Task: estimate the DD-RSH-CAM result for Gd replacing Al in cubic ordered Ga₀.₇₅Al₀.₂₅P (P4̄3m, no. 215) (alloy with an ordered atomic arrangement).
Answer: nearest-neighbour distance dNN of Gd (neighbour: P), charge 0 2.65 Å and Gd off-site displacement, q = 0 0.04 Å

Task: estimate the DD-RSH-CAM result for Gd replacing Ga in gallium monophosphide (GaP) (remark: this charge state isn't settled).
Answer: nearest-neighbour distance dNN of Gd (neighbour: P), charge +2 2.70 Å, Gd off-site displacement, q = +2 1.00 Å, nearest-neighbour distance dNN of Gd (neighbour: P), charge +1 2.64 Å, Gd off-site displacement, q = +1 0.69 Å, nearest-neighbour distance dNN of Gd (neighbour: P), charge 0 2.60 Å and Gd off-site displacement, q = 0 0.31 Å